First-principles data

formula & space group & case & expt. & functional & remark & result \\
\hline
CaMg6Cu6 & P6/mmm & neutral Ca-on-Mg antisite (12-fold site), 39-atom cell, from the pure elements & - & DFT (PBEsol) & - & E_f 1.2 eV \\
Y2CuAl7 & P4mm & Al_{Y}× center (next to 16 Al), 30-atom simulation cell & - & DFT (PBEsol) & - & DOS near E_F (about ±0.4 eV) 0.349 states/eV per atom \\
ordered ScSe0.8S0.2 (110) & I4/m & 12.0-Å-thick slab & - & rMS-RPBEl & doubtful: it includes the strain energy of another functional's geometry & surface energy per unit area 0.5 J m⁻² \\
HgCd2 & I4/mmm & (001) surface, 17.3 Å film & - & DFT (PBEsol) & doubtful & DOS near E_F (about ±0.2 eV) 0.423 states/eV per atom \\
AuCu5Sn6 (11-20) & P-31m & 7.2-Å-thick slab & - & HSE06 hybrid DFT & - & DOS near E_F (about ±0.2 eV) 0.417 states/eV per atom \\
SrPb4Se5 & Immm & (010) surface, 12.2 Å film & - & HSE06 hybrid DFT & - & E_vac − E_VBM 4.7 eV \\
Sc3Se2S2 & C2/m & - & - & r²SCAN-L & doubtful: it includes the strain energy of another functional's geometry & E_form -2.0 eV atom⁻¹ \\
WRh4Pt4 (110) & I4/mmm & 11.5-Å-thick slab & - & DFT (PBEsol) & - & DOS near E_F (about ±0.2 eV) 1.024 states/eV per atom \\
RhTeBr & P3m1 & sheet, 1 monolayer & - & rVV10 & - & cleaving energy 0.4 J m⁻² \\
FePbO3 & R-3 & sheet, 1 layer & - & DFT-LDA & - & magnetization M 0.4 Bohr magnetons per atom \\
ordered HfS0.5Se1.5 & P2_1/m & sheet, 1 monolayer & - & r²SCAN+D3(BJ) & - & reciprocal of the direction-averaged inverse hole effective mass 0.209 mₑ \\
LaY2ScIn4 & R-3m & (10-10) surface, 7.6 Å film & - & r²SCAN+SOC & - & workfunction 3.3 eV \\
La2Pd4ZnAl3 & C222 & - & - & r2SCAN meta-GGA & - & unit-cell edge length a 6.048 angstrom; cell length b 6.503 angstrom; length of lattice vector c 10.01 angstrom \\
SrPdZnGa & R3m & Hf_{Sr} center, substituted fraction x = 1/8 & - & r²SCAN+rVV10 & - & ΔE_sub 1.7 eV \\
Mn2AuN & R-3m & V_{N}× center, 28-atom simulation cell & - & PBEsol+DMFT & - & maximum long-time d-shell magnetic moment in the paramagnetic phase 3.950 μ_B; largest instantaneous d-electron local moment 4.066 μ_B \\
TiSn2TaS8 & - & neutral S vacancy (next to 2 Sn and 1 Ti) in a sheet, 36-atom cell & - & DFT (PBEsol) & - & workfunction 5.7 eV \\
PbB2Se4 (100) & I422 & 7.4-Å-thick slab & - & HISS+SOC & - & computed smallest valence-to-conduction band gap at the same k-point 2.145 eV \\
CoNiSi4 & Pmmn & H_{i}× center, 24-atom supercell, elemental reference states & - & DFT (PBEsol) & - & E_f 0.9 eV \\
InGa2P3 & P3m1 & Si_{Ga} center (site 3 of 4), substituted fraction x = 1/12 & - & r2SCAN meta-GGA & - & ΔE_sub 1.7 eV \\
Ta3S4 & P6_3/m & - & - & HSE06 hybrid DFT & - & DOS near E_F (about ±0.4 eV) 0.254 states/eV per atom \\
Mg3Cd2Zn2O7 & Cm & V_{Zn}× center (site 1 of 2), 42-atom simulation cell & - & r2SCAN meta-GGA & - & total magnetization of the cell 2 μ_B; largest on-site spin moment 0.476 μ_B \\
ordered CdSe0.625Te0.375 & P3m1 & Se_{i}× center, 48-atom supercell, elemental reference states & - & r²SCAN+SOC & doubtful: it includes the strain energy of another functional's geometry & E_f 1.3 eV \\
MnFe7 & Cmmm & (010) surface, 5.9 Å film & - & DFT (PBEsol) & doubtful & workfunction 5.0 eV \\
HgGaSbTe (11-20) & R3m & 8.9-Å-thick slab & - & HSE06 hybrid DFT & - & computed smallest valence-to-conduction band gap at the same k-point 1.496 eV \\
NaGe6 & Cmcm & - & - & MACE-MPA-0 (machine-learned potential) & - & volume 23 Å³/atom \\
ordered Mg0.5Zn0.5O & P3m1 & V_{Zn}× center, 36-atom simulation cell & Mg0.5Zn0.5O (alloy): band gap = 4.5 eV (film, metastable solid solution) & DFT (PBEsol) & - & computed largest spacing between adjacent energy levels near the Fermi level 1.939 eV; computed energy gap between occupied and unoccupied states 0.000 eV \\
Sr2CaPd3Sb4 & C222 & Li_{Pd} center (8-fold site), substituted fraction x = 1/9 & - & r2SCAN meta-GGA & - & unit-cell edge length a 6.591 angstrom; cell length b 6.586 angstrom; length of lattice vector c 11.97 angstrom; ⟨d_NN⟩ (dopant site, 8-fold coordination) 3.196 angstrom; lattice volume change on a per-atom basis 1.415 % \\
post-perovskite NaCoF3 (110) & - & 11.4-Å-thick slab & - & HSE06 hybrid DFT & - & E_vac − E_VBM 6.8 eV \\
ScRu4Sn6 & I-42m & - & - & BEEF-vdW & doubtful: it includes the strain energy of another functional's geometry & E_form -0.2 eV atom⁻¹ \\
GeSeTe & Pmm2 & sheet, 5 layers & - & PBEsol+D3 & - & DOS near E_F (about ±0.2 eV) 0.338 states/eV per atom \\
Pt7Cu5 & Pmm2 & V_{Pt}× center (site 5 of 5), 36-atom simulation cell & - & HSE06 hybrid DFT & - & DOS near E_F (about ±0.4 eV) 0.452 states/eV per atom \\
Sr4TiCoO8 & Cmmm & - & - & HSE06 hybrid DFT & - & magnetization M 0.1 Bohr magnetons per atom \\